Relaxed structures from a DFT study of C on Si's site near the interface of nitrided SiO2 on 4H-SiC(11-20)

They can include metastable forms and reference structures, such as a clean host or a free molecule. Learned potentials proposed many of the starting structures, and made any amorphous part.

A periodic cell (C69H4N12O60Si106, charge -1, net moment 1 μB), relaxed in HSE06:
251
Lattice="10.6618 0 0 0 10.0772 0 0.2082 1.0451 27.3764" pbc="T T T"
Si 2.614 0.178 0.625
C 2.704 2.141 0.586
Si 7.994 0.417 0.747
Si 0.931 2.894 0.668
Si 9.934 5.399 0.71
Si 6.178 7.828 0.735
C 6.282 9.703 0.717
Si 6.245 2.865 0.811
Si 4.571 5.295 0.809
Si 0.919 7.852 0.802
N 7.83 2.164 0.931
N 6.192 4.616 0.919
N 0.856 4.655 0.878
N 4.607 7.046 0.929
N 9.994 7.147 0.924
N 0.987 9.614 0.872
C 8.915 4.681 2.143
C 3.6 9.668 2.142
Si 0.057 0.248 2.194
Si 5.355 0.275 2.217
C 0.021 2.138 2.151
Si 3.562 2.754 2.226
Si 8.891 2.791 2.199
C 3.561 4.651 2.241
Si 1.798 5.283 2.232
Si 7.144 5.296 2.221
C 1.856 7.163 2.244
C 7.185 7.183 2.164
Si 3.625 7.761 2.232
Si 8.962 7.809 2.208
C 8.943 9.713 2.165
C 5.325 2.157 2.263
Si 2.699 0.226 3.728
Si 8.049 0.267 3.742
C 2.674 2.126 3.742
Si 0.899 2.761 3.743
Si 6.271 7.812 3.743
C 6.265 9.706 3.733
C 8.045 2.171 3.764
Si 6.252 2.781 3.78
C 0.916 4.653 3.767
C 6.265 4.673 3.772
Si 4.474 5.285 3.784
Si 9.805 5.297 3.754
C 4.486 7.186 3.784
C 9.811 7.195 3.772
Si 0.933 7.802 3.784
C 0.92 9.696 3.753
Si 0.04 0.245 5.298
Si 5.371 0.254 5.279
C 10.694 2.14 5.285
C 5.363 2.151 5.298
Si 3.581 2.762 5.292
Si 8.925 2.78 5.31
C 3.587 4.651 5.305
C 8.929 4.677 5.299
Si 1.802 5.28 5.312
Si 7.153 5.3 5.299
C 1.787 7.176 5.327
C 7.153 7.19 5.258
Si 3.587 7.802 5.319
Si 8.915 7.826 5.309
C 3.593 9.693 5.271
C 8.927 9.707 5.262
C 2.698 2.139 6.828
C 8.039 2.134 6.831
Si 0.913 2.756 6.835
Si 6.27 2.775 6.833
C 0.912 4.661 6.838
C 6.283 4.673 6.838
Si 4.5 5.284 6.837
C 4.508 7.177 6.829
Si 6.29 7.82 6.801
C 0.936 9.682 6.829
C 6.257 9.701 6.796
Si 2.706 10.317 6.827
Si 8.038 10.306 6.807
Si 9.793 5.334 6.875
C 9.688 7.277 6.94
Si 0.884 7.803 6.886
C 8.723 7.961 7.972
C 5.38 2.135 8.35
C 7.345 7.273 8.271
C 8.905 9.495 8.283
Si 5.388 10.317 8.343
C 10.69 2.079 8.359
Si 8.938 2.749 8.368
Si 3.604 2.755 8.367
C 3.613 4.643 8.359
C 8.955 4.63 8.379
Si 1.831 5.273 8.368
Si 7.23 5.33 8.353
C 1.851 7.164 8.363
Si 3.623 7.792 8.365
C 3.613 9.682 8.352
Si 10.686 10.237 8.374
Si 6.377 7.798 9.845
C 2.721 2.111 9.905
C 8.062 2.079 9.884
Si 0.937 2.721 9.891
Si 6.293 2.752 9.869
C 0.961 4.599 9.884
C 6.307 4.657 9.872
Si 4.529 5.272 9.881
Si 9.858 5.297 9.917
C 4.579 7.167 9.869
Si 0.948 7.749 9.91
C 0.959 9.653 9.917
C 6.292 9.676 9.863
Si 8.082 10.237 9.862
Si 2.726 10.293 9.9
C 9.945 7.09 10.006
C 5.404 2.138 11.401
C 10.718 2.099 11.429
Si 8.935 2.712 11.441
Si 3.612 2.75 11.435
C 3.647 4.641 11.416
C 8.937 4.598 11.438
Si 1.856 5.254 11.403
Si 7.184 5.272 11.418
C 1.925 7.157 11.409
C 7.22 7.165 11.397
Si 3.688 7.78 11.429
Si 9.029 7.752 11.394
C 3.64 9.68 11.437
C 8.962 9.656 11.425
Si 5.424 10.31 11.392
Si 10.732 10.277 11.458
Si 9.866 5.268 12.931
Si 1.032 7.761 12.947
Si 6.361 7.777 12.944
C 6.319 9.674 12.932
C 2.685 2.125 13.017
C 8.037 2.098 13.022
Si 0.908 2.701 12.983
Si 6.274 2.754 12.954
C 0.953 4.604 12.953
C 6.29 4.643 12.998
Si 4.508 5.272 12.972
C 4.6 7.153 13.002
C 9.924 7.151 12.979
Si 2.728 10.316 12.977
Si 8.098 10.271 12.982
C 0.976 9.654 13.063
N 5.241 2.124 14.229
N 2.051 7.086 14.223
N 10.596 1.985 14.301
N 3.513 4.608 14.287
N 7.357 7.122 14.252
N 9.033 9.561 14.333
Si 5.368 10.44 14.338
Si 3.662 2.858 14.435
Si 1.902 5.356 14.377
Si 7.269 5.368 14.435
Si 3.62 7.803 14.448
Si 8.97 7.795 14.422
Si 9.013 2.745 14.505
C 9.02 4.648 14.529
C 3.674 9.669 14.453
Si 10.617 10.312 14.537
H 3.164 10.024 15.357
O 6.347 10.106 15.573
O 0.937 5.149 15.7
H 8.442 2.25 15.777
O 6.484 4.938 15.789
O 9.642 7.094 15.761
Si 9.998 5.489 15.888
O 4.193 7.324 15.898
O 3.168 2.517 15.974
O 0.45 9.904 16.076
O 4.169 4.677 17.107
Si 6.393 10.011 17.148
Si 5.75 5.049 17.197
Si 3.35 3.317 17.382
O 9.576 5.045 17.395
Si 4.644 7.591 17.415
O 5.143 9.113 17.626
O 7.767 9.335 17.596
Si 0.537 9.971 17.701
O 6.419 1.405 17.764
O 5.84 6.557 17.758
O 0.423 1.438 18.136
O 1.924 3.567 18.073
O 6.416 3.997 18.223
O 1.947 9.412 18.269
O 4.232 2.503 18.482
O 3.439 7.333 18.462
O 10.075 9.166 18.565
Si 5.837 2.568 18.686
Si 0.965 2.665 19.008
Si 9.89 5.02 18.969
Si 8.526 9.29 19.007
O 0.449 6.033 19.324
Si 2.748 8.496 19.336
O 10.338 3.538 19.432
O 7.903 8.028 19.799
O 8.634 5.496 19.888
O 8.259 10.589 19.951
O 3.933 9.311 20.069
O 6.306 2.339 20.2
O 1.813 2.185 20.295
O 1.797 7.891 20.503
Si 0.666 6.777 20.745
Si 8.441 6.86 20.757
Si 7.197 1.22 20.952
O 9.906 7.392 21.23
Si 4.552 9.79 21.474
O 6.132 10.172 21.451
O 3.733 1.044 21.841
Si 2.346 1.848 21.764
O 1.03 5.713 21.916
O 7.468 6.622 22.018
O 8.039 1.988 22.108
O 1.173 0.989 22.489
O 4.305 8.604 22.542
O 2.66 3.17 22.649
O 9.666 4.135 22.664
O 6.989 4.237 22.945
Si 8.309 3.292 23.038
Si 10.833 5.167 23.179
Si 6.839 5.817 23.288
O 5.304 6.331 23.55
Si 4.929 7.903 23.851
O 10.182 6.377 23.999
O 6.381 8.545 24.076
Si 1.012 10.859 24.085
Si 2.315 3.401 24.212
O 1.195 4.545 24.249
O 10.124 10.748 24.449
O 1.885 9.599 24.546
O 8.557 2.792 24.562
O 7.692 6.002 24.66
O 1.644 2.07 24.83
O 7.551 10.53 25.02
O 3.587 3.763 25.117
Si 9.093 6.673 25.135
O 3.983 8.243 25.133
O 8.871 8.27 25.066
Si 8.876 1.349 25.204
Si 7.418 8.946 25.219
Si 2.829 9.187 25.792
O 9.525 6.144 26.598
O 6.885 8.421 26.639
O 3.369 10.504 26.631
Si 4.026 4.007 26.652
O 9.139 1.346 26.787
H 0.405 3.635 26.803
O 1.871 8.385 26.817
O 5.577 3.489 26.854
O 4.097 5.632 26.873
H 5.952 11.094 27.203

A periodic cell (C137H8N24O120Si213), relaxed in HSE06:
502
Lattice="10.6618 10.0772 0 -10.6618 10.0772 0 0.2082 1.0451 27.3764" pbc="T T T"
Si -8.03 10.245 0.624
Si 2.632 10.245 0.622
C -7.939 12.207 0.588
C 2.721 12.207 0.587
Si 0.949 2.881 0.663
Si -0.711 5.386 0.701
Si -4.464 7.815 0.738
Si 6.203 7.814 0.737
C -4.36 9.689 0.726
C 6.304 9.688 0.725
Si -2.649 10.482 0.749
Si 8.014 10.479 0.75
Si 0.948 12.96 0.663
Si -0.712 15.466 0.711
Si 4.592 5.283 0.807
Si 0.939 7.841 0.795
Si -4.399 12.93 0.811
Si 6.261 12.928 0.809
Si 4.589 15.359 0.807
Si 0.938 17.92 0.805
N -4.453 4.601 0.924
N 0.873 4.642 0.877
N -6.034 7.033 0.938
N 4.634 7.033 0.936
N -0.646 7.134 0.925
N -9.656 9.603 0.88
N 1.006 9.603 0.877
N -2.815 12.228 0.94
N 7.845 12.225 0.939
N -4.45 14.68 0.926
N 0.872 14.72 0.879
N -0.645 17.211 0.953
C -1.729 4.665 2.141
C -7.043 9.656 2.147
C 3.619 9.656 2.145
C -1.728 14.745 2.149
Si 0.074 0.237 2.194
C 0.038 2.126 2.152
Si -1.754 2.775 2.198
C 3.582 4.639 2.242
Si -3.499 5.281 2.219
Si 1.818 5.27 2.224
C -3.455 7.169 2.175
C 1.88 7.15 2.239
C 7.21 7.169 2.176
Si -7.015 7.75 2.233
Si 3.651 7.749 2.229
Si -1.678 7.795 2.203
C -1.699 9.699 2.174
C 8.963 9.698 2.179
Si -5.287 10.339 2.221
Si 0.076 10.313 2.192
Si 5.375 10.338 2.219
C 0.038 12.203 2.153
Si -7.081 12.819 2.223
Si 3.579 12.819 2.222
Si -1.752 12.854 2.2
C 3.578 14.716 2.242
Si 1.816 15.348 2.227
Si -3.497 15.36 2.222
C 1.876 17.229 2.249
Si -1.68 17.874 2.227
C -5.318 12.221 2.269
C 5.342 12.22 2.266
Si 0.917 2.748 3.737
Si -0.84 5.276 3.741
Si 6.301 7.798 3.747
C -4.376 9.69 3.745
C 6.286 9.689 3.742
Si -7.944 10.293 3.726
Si -2.593 10.326 3.749
Si 2.72 10.291 3.725
Si 8.066 10.323 3.749
C -7.971 12.192 3.743
C 2.69 12.191 3.742
Si 0.916 12.827 3.737
C 0.935 4.641 3.765
C -4.381 4.658 3.775
Si 4.496 5.273 3.779
C -6.152 7.173 3.79
C -0.824 7.178 3.767
C 4.524 7.173 3.784
Si -4.367 7.796 3.751
Si 0.966 7.789 3.772
C -9.724 9.685 3.757
C 0.94 9.683 3.757
C -2.599 12.231 3.771
C 8.059 12.224 3.768
Si -4.391 12.845 3.781
Si 6.268 12.841 3.778
C -4.377 14.737 3.778
C 0.932 14.719 3.766
Si 4.49 15.35 3.779
Si -0.84 15.361 3.752
C -0.829 17.259 3.809
Si 0.954 17.87 3.78
Si 0.058 0.234 5.294
C 0.047 2.125 5.283
Si -1.725 2.745 5.306
C -1.725 4.638 5.285
C 3.609 4.64 5.305
Si -3.497 5.277 5.301
Si 1.831 5.266 5.299
C -3.483 7.172 5.286
C 1.858 7.165 5.304
C 7.178 7.18 5.282
Si -7.057 7.794 5.312
Si -1.709 7.796 5.296
Si 3.642 7.794 5.311
C -7.05 9.683 5.276
C -1.716 9.685 5.286
C 3.617 9.683 5.276
C 8.944 9.686 5.285
Si -5.27 10.316 5.284
Si 0.059 10.316 5.294
Si 5.395 10.314 5.281
C -5.282 12.213 5.303
C 0.046 12.211 5.286
C 5.378 12.208 5.299
Si -7.063 12.827 5.287
Si -1.723 12.847 5.306
Si 3.596 12.827 5.285
C -1.721 14.743 5.298
C 3.597 14.717 5.301
Si -3.495 15.367 5.301
Si 1.817 15.351 5.3
C 1.81 17.247 5.321
Si -1.722 17.884 5.351
Si 0.933 2.739 6.824
C -4.386 4.637 6.831
C 0.941 4.632 6.831
Si -0.83 5.272 6.821
Si 4.508 5.277 6.836
C -6.155 7.167 6.834
C -0.819 7.167 6.824
Si -4.381 7.795 6.816
Si 0.957 7.792 6.826
Si 6.338 7.805 6.834
C -9.714 9.683 6.831
C -4.384 9.683 6.817
C 0.948 9.682 6.831
C 6.278 9.685 6.815
Si -7.942 10.313 6.82
Si -2.609 10.317 6.821
Si 2.72 10.317 6.818
Si 8.064 10.266 6.838
C -7.95 12.205 6.826
C -2.617 12.21 6.832
C 2.708 12.213 6.824
C 8.053 12.177 6.847
Si -4.388 12.846 6.833
Si 0.931 12.842 6.822
Si 6.273 12.821 6.83
C -4.375 14.743 6.841
C 0.926 14.738 6.832
Si 4.498 15.348 6.83
C 4.547 7.172 6.852
Si -0.852 15.391 6.856
Si 0.909 17.88 6.862
C -0.93 17.323 7.006
C -3.486 7.168 8.344
C 7.386 7.245 8.343
Si -5.274 10.32 8.347
Si 5.387 10.316 8.346
C 1.847 17.252 8.35
C 0.032 2.094 8.356
Si -1.726 2.746 8.365
C -1.722 4.636 8.354
C 3.61 4.644 8.36
Si -3.495 5.273 8.357
Si 1.835 5.27 8.356
C 1.853 7.167 8.35
Si -7.045 7.797 8.362
Si -1.711 7.792 8.352
Si 3.629 7.798 8.362
C 8.946 9.469 8.354
C -7.049 9.686 8.356
C -1.716 9.682 8.356
C 3.611 9.688 8.356
Si 0.059 10.314 8.369
C -5.282 12.215 8.353
C 0.049 12.206 8.356
C 5.374 12.207 8.353
Si -7.058 12.833 8.363
Si -1.726 12.824 8.365
Si 3.6 12.835 8.363
C -1.723 14.699 8.354
C 3.604 14.723 8.359
Si -3.453 15.392 8.357
Si 1.83 15.361 8.356
C -1.711 17.876 8.35
Si 0.037 20.339 8.369
C -0.926 17.32 9.695
Si 0.916 17.877 9.842
Si 0.927 2.735 9.89
C -4.385 4.639 9.889
C 0.939 4.629 9.884
Si -0.835 5.266 9.889
Si 4.511 5.281 9.882
C -6.147 7.172 9.894
C -0.814 7.163 9.878
C 4.553 7.177 9.876
Si -4.373 7.796 9.874
Si 0.964 7.79 9.879
Si 6.343 7.807 9.855
C -9.713 9.681 9.914
C -4.382 9.685 9.872
C 0.95 9.68 9.915
C 6.28 9.686 9.872
Si -7.94 10.312 9.897
Si -2.606 10.315 9.891
Si 2.722 10.317 9.9
Si 8.066 10.265 9.87
C -7.953 12.207 9.903
C -2.621 12.208 9.901
C 2.705 12.215 9.905
C 8.049 12.176 9.886
Si -4.391 12.848 9.877
Si 0.924 12.839 9.892
Si 6.27 12.824 9.878
C -4.376 14.744 9.879
C 0.923 14.736 9.882
Si -0.858 15.385 9.852
Si 4.501 15.352 9.887
Si -1.707 17.884 11.346
C 0.042 2.12 11.427
Si -1.742 2.728 11.441
C -1.739 4.627 11.427
C 3.626 4.656 11.415
Si -3.509 5.279 11.422
Si 1.839 5.26 11.409
C -3.478 7.176 11.397
C 1.869 7.168 11.39
C 7.181 7.185 11.398
Si -7.043 7.796 11.422
Si -1.692 7.794 11.407
Si 3.655 7.796 11.424
C -7.05 9.693 11.438
C -1.718 9.687 11.427
C 3.617 9.693 11.438
C 8.941 9.689 11.424
Si -5.262 10.323 11.398
Si 5.402 10.321 11.4
C -5.279 12.227 11.404
C 0.039 12.206 11.424
C 5.381 12.221 11.407
Si -7.068 12.841 11.441
Si -1.74 12.83 11.44
Si 3.591 12.841 11.443
C -1.736 14.731 11.413
C 3.614 14.733 11.417
Si 1.826 15.345 11.406
Si -3.508 15.369 11.421
C 1.822 17.25 11.371
Si 0.057 10.307 11.463
Si 0.056 20.38 11.462
Si -0.815 5.276 12.934
C -0.763 7.164 12.93
Si -4.341 7.795 12.948
Si 1.007 7.785 12.944
Si 6.327 7.798 12.949
C -4.364 9.692 12.934
C 6.298 9.691 12.936
C 0.929 14.698 12.948
Si -0.815 15.362 12.919
C -0.77 17.245 12.875
Si 0.995 17.865 12.931
Si 0.89 2.715 12.989
C 0.933 4.62 12.952
Si 4.484 5.288 12.975
C -6.112 7.17 12.989
C 4.564 7.17 12.994
Si -7.954 10.335 12.982
Si -2.586 10.298 12.99
Si 2.71 10.334 12.984
Si 8.074 10.296 12.986
C -7.995 12.22 13.019
C -2.641 12.207 13.016
C 2.665 12.218 13.02
C 8.018 12.2 13.018
Si -4.411 12.848 12.957
Si 0.89 12.794 12.988
Si 6.249 12.845 12.959
C -4.393 14.738 12.995
C 6.265 14.735 12.996
Si 4.479 15.365 12.973
C 0.955 9.674 13.06
C 0.953 19.751 13.059
N -3.332 7.136 14.241
N 2.023 7.102 14.206
N -5.44 12.217 14.229
N 5.221 12.217 14.231
N -3.325 17.214 14.236
N 2.013 17.178 14.191
N -0.088 2 14.298
N 3.492 4.624 14.283
N -1.646 9.575 14.323
N 9.018 9.573 14.312
Si -5.314 10.456 14.349
N -0.088 12.078 14.297
N 3.489 14.7 14.283
Si -3.417 5.38 14.438
Si 1.884 5.37 14.38
Si -7.079 7.821 14.449
Si -1.72 7.813 14.402
Si 5.35 10.456 14.351
Si -7.018 12.951 14.446
Si 3.643 12.95 14.447
Si 1.882 15.446 14.373
Si -3.413 15.461 14.436
Si -1.715 17.891 14.367
Si -1.668 2.764 14.509
C -1.661 4.667 14.522
Si 3.594 7.82 14.452
C -7.011 9.686 14.456
C 3.654 9.685 14.458
Si -0.061 10.328 14.547
Si -1.666 12.847 14.506
C -1.657 14.751 14.512
Si -0.062 20.404 14.545
H -7.52 10.041 15.361
H 3.145 10.039 15.363
O -4.322 10.121 15.569
O 6.342 10.122 15.571
O 0.919 5.161 15.695
O -1.017 7.111 15.712
O 0.925 15.233 15.693
O -0.986 17.196 15.666
O -4.198 4.944 15.784
H 8.417 12.347 15.777
H -2.244 12.361 15.777
O -4.192 15.027 15.783
Si -0.679 5.506 15.888
O -6.511 7.323 15.886
O 4.174 7.323 15.884
Si -0.67 15.59 15.874
O -7.511 12.606 15.976
O 3.15 12.604 15.977
O 0.438 9.913 16.072
O 0.436 19.991 16.071
O 4.158 4.682 17.096
O 4.153 14.76 17.097
Si -4.29 10.015 17.151
Si 6.376 10.018 17.152
Si -4.924 15.133 17.2
Si 5.732 15.134 17.199
O -1.111 5.08 17.387
Si -6.048 7.596 17.405
Si 4.623 7.595 17.408
Si -7.325 13.403 17.392
Si 3.334 13.403 17.392
O -1.111 15.188 17.377
O -5.556 9.122 17.594
O 5.115 9.12 17.599
O -2.924 9.328 17.599
O 7.745 9.337 17.599
O -4.841 6.572 17.735
O 5.826 6.568 17.745
Si 0.526 9.977 17.706
Si 0.527 20.056 17.706
O -4.265 11.487 17.761
O 6.395 11.491 17.762
O 0.416 1.447 18.124
O 1.908 3.579 18.071
O 0.412 11.522 18.125
O 1.904 13.655 18.067
O -4.254 14.078 18.214
O 6.402 14.083 18.218
O -8.725 9.418 18.268
O 1.935 9.417 18.271
O 3.413 7.33 18.441
O 3.413 17.408 18.448
O -0.607 9.168 18.548
O -6.44 12.592 18.489
O 4.218 12.594 18.491
O -0.604 19.249 18.552
Si -4.834 12.651 18.692
Si 5.824 12.654 18.694
Si 0.946 2.674 19.007
Si -0.791 5.033 18.968
Si -2.153 9.294 19.008
Si 8.512 9.3 19.01
Si 0.939 12.755 19.002
Si -0.792 15.122 18.958
O 0.436 6.036 19.319
Si -7.925 8.495 19.337
Si 2.737 8.491 19.334
O 0.439 16.116 19.32
O -0.352 3.543 19.407
O -0.362 13.627 19.388
O -2.769 8.035 19.806
O -2.769 18.12 19.808
O -2.046 5.505 19.884
O -2.41 10.6 19.94
O 8.253 10.607 19.941
O -2.047 15.591 19.876
O -6.723 9.29 20.061
O 3.941 9.283 20.059
O -4.357 12.425 20.201
O 6.303 12.428 20.202
O -8.874 12.272 20.295
O 1.775 12.284 20.297
O 1.789 7.888 20.5
O 1.787 17.971 20.502
Si 0.658 6.773 20.746
Si 0.659 16.854 20.746
Si -2.229 6.865 20.764
Si -2.229 16.948 20.762
Si -3.467 11.302 20.952
Si 7.193 11.305 20.953
O -0.761 7.392 21.231
O -0.761 17.471 21.231
O -4.532 10.173 21.443
O 6.127 10.175 21.44
Si -6.11 9.785 21.466
Si 4.55 9.785 21.462
O -6.936 11.118 21.809
O 3.72 11.118 21.797
Si -8.321 11.924 21.757
Si 2.336 11.927 21.753
O 1.025 5.703 21.908
O 1.027 15.785 21.909
O -3.196 6.622 22.025
O -3.194 16.699 22.024
O -2.623 12.062 22.11
O 8.034 12.061 22.115
O -6.353 8.609 22.546
O 4.311 8.611 22.546
O -9.486 11.06 22.489
O 1.173 11.063 22.487
O -7.995 13.24 22.646
O 2.669 13.239 22.645
O -0.991 4.122 22.668
O -0.988 14.202 22.667
Si -2.351 3.285 23.047
Si -2.347 13.363 23.044
O -3.665 14.311 22.954
O 6.993 14.31 22.953
Si 0.176 5.156 23.177
Si 0.178 15.236 23.178
Si -3.822 5.812 23.294
Si -3.818 15.89 23.295
O -5.356 6.329 23.555
O 5.31 6.331 23.554
Si 4.94 7.903 23.848
Si -5.728 7.901 23.85
O -0.475 6.367 23.997
O -0.471 16.445 24.002
O -4.276 8.543 24.083
O 6.392 8.544 24.08
Si -9.644 10.855 24.084
Si 1.019 10.855 24.082
Si 2.324 3.395 24.208
O 1.206 4.54 24.247
Si 2.325 13.472 24.207
O 1.21 14.62 24.246
O 1.897 9.598 24.544
O -0.529 10.736 24.455
O 10.13 10.744 24.452
O -8.774 9.594 24.55
O -2.097 12.859 24.568
O 8.56 12.863 24.572
O -2.967 5.998 24.667
O -2.964 16.079 24.667
O -9.008 12.142 24.83
O 1.651 12.143 24.829
O -3.102 10.522 25.039
O 7.558 10.525 25.042
Si -1.563 6.665 25.131
O -6.672 8.235 25.136
O 3.999 8.239 25.135
O -1.779 8.262 25.069
O -7.064 13.83 25.117
O 3.599 13.828 25.116
Si -1.56 16.747 25.134
O -1.775 18.344 25.068
Si -3.233 8.936 25.222
Si 7.431 8.938 25.221
Si -1.775 11.417 25.208
Si 8.885 11.42 25.21
Si -7.826 9.178 25.788
Si 2.842 9.181 25.784
O -1.126 6.133 26.597
O -3.756 8.405 26.648
O 6.91 8.404 26.646
O -7.28 10.491 26.636
O 3.385 10.494 26.634
Si -6.618 14.072 26.647
Si 4.043 14.072 26.646
O -1.126 16.222 26.604
H 0.419 3.619 26.802
O 1.888 8.376 26.813
O -1.504 11.415 26.794
O 9.16 11.413 26.796
H 0.418 13.699 26.803
O 1.882 18.452 26.821
O 4.116 5.62 26.875
O -5.069 13.552 26.859
O 5.592 13.551 26.857
O 4.114 15.696 26.875
H -4.69 11.079 27.212
H 5.974 11.076 27.21
